According to OFR2, Bi1 In2 Se4 [Imma] (remark: doubtful: it includes the strain energy of another functional's geometry) has an enthalpy of formation of -0.47 eV per atom. According to rVV10, WSeTe [C2/m] has an enthalpy of formation of -0.22 eV per atom. At the MACE-MPA-0 (machine-learned potential) level, Al4 As5 Ga1 In3 Sb3 [Pm] shows an enthalpy of formation of -0.25 eV per atom. At the MACE-MPA-0+D3(BJ) (machine-learned potential) level, a 2D form of I6 Li2 Se1 [R$\bar{3}$] (number of layers: 1) shows an enthalpy of formation of -0.79 eV per atom. At the GAM level, Al2 La1 Sc2 [P4/mbm] (remark: doubtful: it includes the strain energy of another functional's geometry) shows an enthalpy of formation of -0.20 eV per atom. At the OFR2 level, Bi1 Cs4 O12 Ta3 [Im$\bar{3}$m] (remark: doubtful: it includes the strain energy of another functional's geometry) shows an enthalpy of formation of -2.16 eV per atom. According to DFT (PBEsol), Br2 Ca1 Cl1 In1 [Cmcm] has an enthalpy of formation of -1.68 eV per atom. According to hybrid DFT (HSE06), Ag1 Ir1 O6 Pt2 [R3] has an enthalpy of formation of -0.25 eV per atom. At the r²SCAN+SOC level, C4 Cu4 Lu1 Y3 [I$\bar{4}$2m] shows an enthalpy of formation of -0.32 eV per atom. According to PET-OMat-S (machine-learned potential), Au1 Cu1 Hf8 Ni6 [Cm] has an enthalpy of formation of -0.46 eV per atom. At the OFR2 level, As4 Ga4 In1 N1 [R3m] (remark: doubtful: it includes the strain energy of another functional's geometry) shows an enthalpy of formation of -0.30 eV per atom. At the DFT (r2SCAN) level, LaLu2NiAl3Ge2 [Amm2] shows an enthalpy of formation of -0.74 eV per atom. According to SevenNet-0 (machine-learned potential), Hf5 N7 V1 Zr1 [R3m] (remark: not the ground state) has an enthalpy of formation of -1.63 eV per atom. At the hybrid DFT (HSE06) level, Au1 Pt4 Sn1 [P2$_1$/m] (remark: doubtful: it includes the strain energy of another functional's geometry) shows an enthalpy of formation of -0.28 eV per atom. At the SevenNet-l3i5 (machine-learned potential) level, TiPdIn [P-62m] shows an enthalpy of formation of -0.45 eV per atom. According to DFT (LDA), Al1 N4 Sc1 Y2 [I$\bar{4}$] (remark: doubtful: it includes the strain energy of another functional's geometry) has an enthalpy of formation of -1.68 eV per atom.